First-principles data

According to PBEsol on HSE06 geometries, a silver-on-gallium substitution (Ag<sub>Ga</sub>) in α-GaN (charge -1, spin 1/2, about C3v symmetry, nucleus: N with 3 Ga at 1.88 to 1.90 Å and 1 Ag at 2.20 Å, 3.53 Å from the atom with the most spin, mean of 3 alike) has an isotropic part of the nitrogen-14 hyperfine tensor of 2.42 MHz, a nitrogen-14 anisotropic hyperfine parameter (A∥ − a)/2 of 3.36 MHz, a ¹⁴N quadrupole coupling constant e²qQ/h of -0.97 MHz and a net spin within the atom's Voronoi cell of 0.069 electrons.
According to PBEsol on HSE06 geometries, N on O's site next to a vacancy of Al in θ-Al2O3 [C2/m] (charge -3, spin 1/2, on the Al site with 4 O at a mean 1.77 Å and the O site with 3 Al at a mean 1.83 Å, about Cs symmetry, nucleus: N with 2 Al at 1.92 Å, part of the defect and with the most spin) has an isotropic part of the nitrogen-14 hyperfine tensor of 28.3 MHz, a nitrogen-14 anisotropic hyperfine parameter (A∥ − a)/2 of 38.2 MHz, a ¹⁴N quadrupole coupling constant e²qQ/h of 4.96 MHz and a net spin within the atom's Voronoi cell of 0.861 electrons.
At the r²SCAN on HSE06 geometries level, the calcium-gallium pair (Ca<sub>Al</sub>–Ga<sub>Al</sub>) in wurtzite AlN [P6<sub>3</sub>mc, #186] (charge 0, spin 1/2, about C1 symmetry, nucleus: N with 2 Al at 1.90 to 1.93 Å, 1 Ga at 1.95 Å and 1 Ca at 2.22 Å, with the most spin) (remark: in a test radical the isotropic part was over 25% off the all-electron value) shows an isotropic part of the nitrogen-14 hyperfine tensor of 44.1 MHz and a nitrogen-14 anisotropic hyperfine parameter (A∥ − a)/2 of 33.7 MHz.
According to HSE06, the nitrogen-lithium pair (N<sub>O</sub>–Li<sub>i</sub>) in low quartz (SiO<sub>2</sub>) (charge +1, spin 1/2, about C1 symmetry, nucleus: N with 2 Si at 1.72 to 1.73 Å and 1 Li at 2.00 Å, part of the defect and with the most spin) has an isotropic part of the nitrogen-14 hyperfine tensor of 25.2 MHz, a nitrogen-14 anisotropic hyperfine parameter (A∥ − a)/2 of 39.9 MHz, a ¹⁴N quadrupole coupling constant e²qQ/h of 5.77 MHz, an asymmetry of the EFG tensor of 0.53, a net spin within the atom's Voronoi cell of 0.874 electrons and an atomic s spin population ρ<sub>s</sub> (PAW sphere) of 0.020 electrons.
According to r²SCAN on HSE06 geometries, the silicon-titanium pair (Si<sub>N</sub>–Ti<sub>Si</sub>) in beta-Si<sub>3</sub>N<sub>4</sub> [P6<sub>3</sub>/m, #176] (charge +2, spin 3/2, on the N site with 3 Si at a mean 1.74 Å, about Cs symmetry, nucleus: N with 3 Si at 1.72 to 1.76 Å, 3.34 Å from the atom with the most spin, mean of 2 alike) (remark: the ground state is unsure; in a test radical the isotropic part was over 25% off the all-electron value) has an isotropic part of the nitrogen-14 hyperfine tensor of 5.55 MHz and a nitrogen-14 anisotropic hyperfine parameter (A∥ − a)/2 of 0.59 MHz.
According to PBEsol on HSE06 geometries, the boron-fluorine pair (B<sub>Si</sub>–F<sub>O</sub>) in sinoite (Si<sub>2</sub>N<sub>2</sub>O) (charge -1, spin 1/2, about C1 symmetry, nucleus: N with 3 Si at 1.69 to 1.91 Å, 1.91 Å from the atom with the most spin) (remark: this charge is never the stable one) has an isotropic part of the nitrogen-14 hyperfine tensor of 76.5 MHz, a nitrogen-14 anisotropic hyperfine parameter (A∥ − a)/2 of 4.15 MHz, a ¹⁴N quadrupole coupling constant e²qQ/h of -2.00 MHz and a net spin within the atom's Voronoi cell of 0.114 electrons.
According to HSE06, the nitrogen-nitrogen pair (N<sub>O</sub>–N<sub>O</sub>) in alpha-quartz GeO<sub>2</sub> [P3<sub>1</sub>21, #152] (charge -1, spin 1/2, about C1 symmetry, nucleus: N with 2 Ge at 1.81 Å, part of the defect and with the most spin) (remark: this charge is never the stable one) has an isotropic part of the nitrogen-14 hyperfine tensor of 27.0 MHz, a nitrogen-14 anisotropic hyperfine parameter (A∥ − a)/2 of 39.6 MHz, a ¹⁴N quadrupole coupling constant e²qQ/h of -3.90 MHz, an asymmetry of the EFG tensor of 0.89, a net spin within the atom's Voronoi cell of 0.852 electrons and an atomic s spin population ρ<sub>s</sub> (PAW sphere) of 0.020 electrons.
According to r²SCAN on HSE06 geometries, the magnesium-nitrogen pair (Mg<sub>B</sub>–N<sub>B</sub>) in h-BN (at the measured lattice, charge +2, spin 1/2, about C1 symmetry, nucleus: N with 2 B at 1.39 to 1.42 Å and 1 Mg at 1.94 Å, 2.66 Å from the atom with the most spin) (remark: in a test radical the isotropic part was over 25% off the all-electron value) has an isotropic part of the nitrogen-14 hyperfine tensor of 35.6 MHz and a nitrogen-14 anisotropic hyperfine parameter (A∥ − a)/2 of 9.79 MHz.
At the DD-PBE0 on HSE06 geometries level, the fluorine-nitrogen pair (F<sub>O</sub>–N<sub>O</sub>) in hafnon (HfSiO<sub>4</sub>) (charge +1, spin 1/2, about Cs symmetry, nucleus: N with 1 Si at 1.74 Å and 2 Hf at 2.19 to 2.28 Å, part of the defect and with the most spin) shows an isotropic part of the nitrogen-14 hyperfine tensor of 23.5 MHz, a nitrogen-14 anisotropic hyperfine parameter (A∥ − a)/2 of 39.2 MHz, a ¹⁴N quadrupole coupling constant e²qQ/h of 5.73 MHz and a net spin within the atom's Voronoi cell of 0.873 electrons.
According to PBEsol on HSE06 geometries, the nitrogen-zirconium pair (N<sub>O</sub>–Zr<sub>Hf</sub>) in monoclinic HfO<sub>2</sub> (charge 0, spin 1/2, on the O site with 3 Hf at a mean 2.08 Å, about C1 symmetry, nucleus: N with 2 Hf at 2.10 to 2.11 Å and 1 Zr at 2.19 Å, part of the defect and with the most spin) (remark: this charge is never the stable one) has an isotropic part of the nitrogen-14 hyperfine tensor of 12.8 MHz, a nitrogen-14 anisotropic hyperfine parameter (A∥ − a)/2 of 32.1 MHz, a ¹⁴N quadrupole coupling constant e²qQ/h of 6.17 MHz and a net spin within the atom's Voronoi cell of 0.753 electrons.
At the PBEsol on HSE06 geometries level, the nitrogen-phosphorus pair (N<sub>O</sub>–P<sub>Si</sub>) in zircon-type ZrSiO<sub>4</sub> (charge +1, spin 1/2, about Cs symmetry, nucleus: N with 1 P at 1.63 Å and 2 Zr at 2.26 to 2.33 Å, part of the defect and with the most spin) shows an isotropic part of the nitrogen-14 hyperfine tensor of 17.6 MHz, a nitrogen-14 anisotropic hyperfine parameter (A∥ − a)/2 of 33.5 MHz, a ¹⁴N quadrupole coupling constant e²qQ/h of 4.68 MHz and a net spin within the atom's Voronoi cell of 0.732 electrons.